{"formula": "BiFe2Si2O9", "sg": "P1", "xc": "r2SCAN+U+rVV10", "mean-field ordering temperature [K]": 119, "Weiss temperature [K]": -112}
{"formula": "AgSO4·H2O", "sg": "P-1", "xc": "r2SCAN", "mean-field ordering temperature [K]": 27, "Weiss temperature [K]": -8.6, "width of the magnon spectrum [meV]": 20, "fastest spin-wave speed [km s⁻¹]": 7.5, "spin-wave velocity along the slowest direction [km s⁻¹]": 0.27}